Computed values

r2SCAN+SOC gives HfTa4C5 [I4/m] (remark: doubtful: it includes the strain energy of another functional's geometry) an E_form of -0.83 eV atom⁻¹. DD-RSH-CAM predicts that a tellurium substitutional on zinc in wurtzite ZnO (5.56% Te doping) has a calculated E_LUMO − E_HOMO of 2.183 eV.